DFT results

harmonic transition-state theory on r2SCAN+rVV10//rev-vdW-DF2 run on elementary step SiHCl3* + * → SiHCl2* + Cl* on Mo(111) (remark: the same calculation in rev-vdW-DF2 missed its lab check on barriers; it probably has a faster way to split; the saddle is mainly another motion than the bond's breaking) finished: log10 of the rate constant of the forward reaction in s⁻¹ at 200 °C = 10.2, log10 of the rate constant of the forward reaction in s⁻¹ at 300 °C = 10.6, log10 of the rate constant of the forward reaction in s⁻¹ at 400 °C = 10.9, log₁₀(k_−1/s⁻¹), reverse step, per site with θ = 1 for each reacting adsorbate, T = 300 °C = -16.9, log₁₀ of the surface reaction probability per collision from the gas phase at 300 °C = 0.0
harmonic transition-state theory on rev-vdW-DF2 run on the reaction CHOH* → HCO* + H* on Si-terminated hexagonal MoSi2(10-11) (remark: this method missed its lab check on barriers) finished: log10 of the rate constant of the forward reaction in s⁻¹ at 200 °C = 6.7, log10 of the rate constant of the forward reaction in s⁻¹ at 300 °C = 7.6, log10 of the rate constant of the forward reaction in s⁻¹ at 400 °C = 8.3, log₁₀(k_−1/s⁻¹), reverse step, per site with θ = 1 for each reacting adsorbate, T = 300 °C = 0.2
harmonic transition-state theory on optB88-vdW//rev-vdW-DF2 run on elementary step CH3CH2I* + * → C2H5* + I* on Ru(0001) (remark: the same calculation in rev-vdW-DF2 missed its lab check on barriers; further bonds break past the saddle) finished: log10 of the rate constant of the forward reaction in s⁻¹ at 200 °C = 12.6, log10 of the rate constant of the forward reaction in s⁻¹ at 300 °C = 12.7, log10 of the rate constant of the forward reaction in s⁻¹ at 400 °C = 12.7, log₁₀(k_−1/s⁻¹), reverse step, per site with θ = 1 for each reacting adsorbate, T = 300 °C = -0.3, log₁₀ of the surface reaction probability per collision from the gas phase at 300 °C = 0.0
harmonic transition-state theory on RPBE//rev-vdW-DF2 run on C2H5* + O* → CH3CH* + OH* on Pt(111) finished: lg(kf/s⁻¹) at 200 °C, site-normalised, unit coverages = -0.3, lg(kf/s⁻¹) at 300 °C, site-normalised, unit coverages = 1.9, lg(kf/s⁻¹) at 400 °C, site-normalised, unit coverages = 3.5, log₁₀(k_−1/s⁻¹), reverse step, per site with θ = 1 for each reacting adsorbate, T = 300 °C = 2.8
harmonic transition-state theory on RPBE//rev-vdW-DF2 run on the reaction CCHCHCHCO* → CHCHCHC* + CO* on Rh(211) finished: log10 of the rate constant of the forward reaction in s⁻¹ at 200 °C = 10.2, log10 of the rate constant of the forward reaction in s⁻¹ at 300 °C = 10.9, log10 of the rate constant of the forward reaction in s⁻¹ at 400 °C = 11.4, log₁₀(k_−1/s⁻¹), reverse step, per site with θ = 1 for each reacting adsorbate, T = 300 °C = 1.9
harmonic transition-state theory on r2SCAN+rVV10//rev-vdW-DF2 run on cleavage of adsorbed SiBr3N(CH3)2 into adsorbed SiBr2N(CH3)2 and one Br adatom on the Si-terminated (021) face of TiSi2 in the C49 structure (lattice constants ordered a < c < b) (remark: the same calculation in rev-vdW-DF2 missed its lab check on barriers) finished: log10 of the rate constant of the forward reaction in s⁻¹ at 200 °C = 6.8, log10 of the rate constant of the forward reaction in s⁻¹ at 300 °C = 7.8, log10 of the rate constant of the forward reaction in s⁻¹ at 400 °C = 8.5, log₁₀(k_−1/s⁻¹), reverse step, per site with θ = 1 for each reacting adsorbate, T = 300 °C = -2.9, log₁₀ of the surface reaction probability per collision from the gas phase at 300 °C = -4.4
harmonic transition-state theory on rev-vdW-DF2 run on dissociation step *CH3NC(CH3)(O)O → *CH3C(O)O + *CH3N on the (111) facet of Cu (remark: this method missed its lab check on barriers) finished: log10 of the rate constant of the forward reaction in s⁻¹ at 200 °C = 9.3, log10 of the rate constant of the forward reaction in s⁻¹ at 300 °C = 10.0, log10 of the rate constant of the forward reaction in s⁻¹ at 400 °C = 10.5, log₁₀(k_−1/s⁻¹), reverse step, per site with θ = 1 for each reacting adsorbate, T = 300 °C = -3.0
harmonic transition-state theory on RPBE//rev-vdW-DF2 run on NH3* + Cl* → NH2* + HCl* on Ru/Si-terminated CsCl-type RuSi(110) finished: lg(kf/s⁻¹) at 200 °C, site-normalised, unit coverages = -1.4, lg(kf/s⁻¹) at 300 °C, site-normalised, unit coverages = 0.9, lg(kf/s⁻¹) at 400 °C, site-normalised, unit coverages = 2.5, log₁₀(k_−1/s⁻¹), reverse step, per site with θ = 1 for each reacting adsorbate, T = 300 °C = 10.6